[r2SCAN+rVV10 with HSE06 band edges] In2Se3-tet on WTe2: conduction band offset (top layer relative to the bottom layer) = -0.345 eV
[r2SCAN+rVV10] B2 TiRe(110) grown on cuprite Cu2O(110) (remark: this method failed a lab check: work of separation): interfacial work of separation = 3.45 J m⁻²
[HSE06] In substituting for Ga at the Pd(001)/GaN(0001) interface, 1.42 x 10^14 cm^-2 (remark: an idealized interface; the same calculation in r2SCAN failed its lab check on Si and Ge): ΔE_seg (GaN bulk → interface) = -0.96 eV
[r²SCAN] Ge→Al substitution at the TiGe2(010)/Ge(001) junction interface, 1.24 x 10^14 cm^-2 (remark: the contact is strongly strained; an idealized interface; this method failed its lab check): energy of the substitutional solute deep inside the Ge region, relative to the primary interface site = 0.51 eV, energy at the substitutional site in the seventh Ge atomic layer relative to the main interface site = 0.46 eV, energy change on moving the impurity from the main interface site to a substitutional site in the third atomic layer of Ge = 0.25 eV, energy difference ΔE (substitutional site in the 2nd Ge atomic plane minus main interfacial site) = 0.00 eV, energy of the substitutional solute in the first atomic layer on the Ge side, relative to the primary interface site = 0.01 eV, energy difference ΔE (Ge site in the 2nd TiGe2 atomic plane minus main interfacial site) = 0.08 eV
[r²SCAN] crystalline Pt3Ti on amorphous Al2O3 with 7 O/nm² between them (remark: a learned potential made the glass): work function of the separated electrode = 5.715 eV, unrelaxed work of separation = 2.967 J m⁻²
[HSE06+SOC] GaSb0.1875As0.8125/Al0.5625Ga0.4375As0.8125Sb0.1875 heterostructure on GaAs(001): conduction band offset (second layer relative to the first layer) = 0.260 eV, valence band offset (first layer relative to the second layer) = 0.311 eV, theoretical E_g(first layer) = 0.989 eV, theoretical E_g(second layer) = 1.561 eV
[r2SCAN+rVV10] tetragonal ZnSnAs2(100) grown on cubic SnF3(100): interfacial work of separation = 0.39 J m⁻², shortest nearest-neighbor distance across the interface = 2.00 Å, dipole-induced potential shift at the interface = -0.62 eV
[r2SCAN+rVV10 with HSE06 band edges] cubic ZrO2(111) with a SiC(111)B (F-43m) overlayer: valence band offset (film relative to the substrate) = 2.01 eV, conduction band offset (film relative to the substrate) = -0.77 eV [experiment: the interface of SiC with ZrO2: conduction band offset 1.6 eV (ZrO2's edge is the higher, film, SiC is 4H polytype)]
[r2SCAN with hybrid band edges] a-Sr0.8B0.2O1.1/GaN interface (remark: a learned potential made the glass): hole injection barrier = 0.375 eV
[r²SCAN] a-Ge0.5Ta0.5O1.93N0.21/GaN interface (remark: a learned potential made the glass): insulator mass density ρ = 5.457 g/cm^3, relative permittivity of the insulating film at optical frequencies = 3.486
[r2SCAN+rVV10] tetragonal MoO2(100) grown on orthorhombic Sr2Ta2O7(010): shortest nearest-neighbor distance across the interface = 2.72 Å, dipole-induced potential shift at the interface = -0.29 eV
[r2SCAN+rVV10] P-3m1 Ta2C(01-11) on Fm-3m CaF2(110): shortest nearest-neighbor distance across the interface = 2.07 Å, dipole-induced potential shift at the interface = 2.39 eV
[r²SCAN] crystalline HfWC2 gate electrode on a-HfO2, with 4.5 O/nm² at the interface (remark: a learned potential made the glass): work function of the separated electrode = 5.077 eV
[r²SCAN] OsRu gate electrode on a-ZrO2 (remark: a learned potential made the glass; this method failed a lab check: effective work function on HfO₂): effective metal work function = 4.513 eV
[r2SCAN+rVV10] PtSTe/MoSe2 vdW heterojunction: binding energy between the layers = 16.03 meV/Å^2, vdW gap width = 3.712 Å, interface dipole (ID) = -0.07 eV
[r2SCAN+rVV10] tetragonal SrNb4O6(001) grown on tetragonal Sr2ZnN2(001) (remark: this method failed a lab check: work of separation): interfacial work of separation = 1.36 J m⁻²
[r²SCAN] interstitial H at the GaP/Si(001) interface, 1.69 x 10^14 cm^-2: energy of segregation from the silicon interior to the interface = -0.06 eV, ΔE_seg (GaP bulk → interface) = -0.42 eV, site energy inside GaP with respect to that inside Si = 0.37 eV
[r²SCAN] largely disordered BaRu gate electrode on a-Al2O3, with 2 O/nm² at the interface (remark: a learned potential made the glass; this method failed its lab check): effective metal work function = 2.910 eV
[r2SCAN+rVV10] tetragonal Ta2B(211) grown on orthorhombic P(010) (remark: this method failed a lab check: work of separation): interfacial work of separation = 2.67 J m⁻²
[r2SCAN+rVV10 with HSE06 band edges] HfS3/MoSi2N4 vdW heterojunction: conduction band offset (top layer relative to the bottom layer) = -1.046 eV
[r2SCAN+rVV10] cubic SrO(100) grown on hexagonal BaAgSb(10-10): interfacial work of separation = 0.45 J m⁻², shortest nearest-neighbor distance across the interface = 2.26 Å, dipole-induced potential shift at the interface = -1.23 eV
[r2SCAN+rVV10] Fd-3m Si(100) on Cmcm Sr2Ta2O7(010): interfacial work of separation = 0.94 J m⁻², shortest nearest-neighbor distance across the interface = 1.72 Å, dipole-induced potential shift at the interface = 1.72 eV
[r2SCAN+rVV10] R-3m RbNdS2(10-14) on P21/c As2Se3(010): interfacial work of separation = 0.39 J m⁻², shortest nearest-neighbor distance across the interface = 3.13 Å, dipole-induced potential shift at the interface = -0.70 eV
[r²SCAN] Ga gate electrode on a-SiO2 (remark: a learned potential made the glass): effective metal work function = 4.188 eV, work function of the separated electrode = 4.294 eV, unrelaxed work of separation = 0.169 J m⁻²